Within r2SCAN, orthorhombic AlCu14Pd in Amm2, orthorhombic is found to have a d_NN(Cu–Cu) of 2.51 Å and a first-neighbor distance r(Pd–Al) of 2.54 Å.
Within r2SCAN, CmPtP in P-6m2 is found to have a first-neighbor distance r(Pt–P) of 2.40 Å and a minimum Cm–Pt interatomic distance of 3.12 Å.
Within r2SCAN+rVV10, monoclinic C6H6ONBr in P21, monoclinic is found to have a first-neighbor distance r(H–O) of 0.99 Å, a first-neighbor distance r(C–H) of 1.08 Å, a first-neighbor distance r(C–N) of 1.33 Å, a d_NN(C–C) of 1.39 Å and a first-neighbor distance r(C–Br) of 1.90 Å.
Within r2SCAN+U+rVV10, monoclinic CrF3H6N2 in C2/m, monoclinic is found to have a first-neighbor distance r(N–H) of 1.02 Å, a first-neighbor distance r(H–F) of 1.87 Å and a first-neighbor distance r(Cr–F) of 1.89 Å.
triclinic BaH6N2Se2 in P-1, triclinic was studied in r2SCAN+rVV10, where its first-neighbor distance r(N–H) equals 1.02 Å, its d_NN(Se–Se) equals 2.38 Å and its first-neighbor distance r(Ba–N) equals 3.01 Å.
Sc3Zr3RuBi2 in P-62m was studied in r2SCAN, where its first-neighbor distance r(Zr–Ru) equals 2.69 Å, its first-neighbor distance r(Sc–Bi) equals 3.10 Å and its first-neighbor distance r(Zr–Bi) equals 3.10 Å.
monoclinic AsBa6Br3Rh2 in C2/m, monoclinic was studied in r2SCAN+rVV10, where its first-neighbor distance r(Ba–Rh) equals 3.07 Å, its first-neighbor distance r(Ba–As) equals 3.19 Å and its first-neighbor distance r(Ba–Br) equals 3.41 Å.
tetragonal CoLaSc2Y in P4/mmm, tetragonal was studied in r2SCAN, where its first-neighbor distance r(Sc–Co) equals 2.52 Å, its first-neighbor distance r(Y–Co) equals 2.62 Å and its first-neighbor distance r(La–Y) equals 3.56 Å.
Within r2SCAN, orthorhombic Ga16Rh3 in Ccce, orthorhombic is found to have a first-neighbor distance r(Rh–Ga) of 2.40 Å and a d_NN(Ga–Ga) of 2.58 Å.
Within r2SCAN, trigonal IrO6TeZn in P-31c, trigonal is found to have a first-neighbor distance r(Te–O) of 1.96 Å, a first-neighbor distance r(Ir–O) of 1.99 Å and a first-neighbor distance r(Zn–O) of 2.14 Å.
trigonal CuF6Os in P-31c, trigonal was studied in r2SCAN, where its first-neighbor distance r(Os–F) equals 1.92 Å and its first-neighbor distance r(Cu–F) equals 2.08 Å.
Within r2SCAN, tetragonal Ag9Au2Zn in P4/mmm, tetragonal is found to have a d_NN(Ag–Ag) of 2.84 Å, a first-neighbor distance r(Ag–Zn) of 2.84 Å and a first-neighbor distance r(Ag–Au) of 2.90 Å.
triclinic AuGeTe in P1, triclinic was studied in r2SCAN+rVV10, where its first-neighbor distance r(Au–Ge) equals 2.46 Å, its d_NN(Ge–Ge) equals 2.48 Å, its first-neighbor distance r(Ge–Te) equals 2.65 Å and its first-neighbor distance r(Au–Te) equals 2.67 Å.
Y2PoS2 in P-3m1 was studied in r2SCAN+rVV10, where its first-neighbor distance r(Y–S) equals 2.69 Å and its first-neighbor distance r(Y–Po) equals 3.35 Å.
Within r2SCAN, orthorhombic BiMn4Sb3 in Pmm2, orthorhombic is found to have a first-neighbor distance r(Mn–Sb) of 2.79 Å and a first-neighbor distance r(Mn–Bi) of 2.87 Å.
Within r2SCAN, tetragonal Al3FeRh2 in P4/mmm, tetragonal is found to have a first-neighbor distance r(Fe–Al) of 2.54 Å and a first-neighbor distance r(Rh–Al) of 2.57 Å.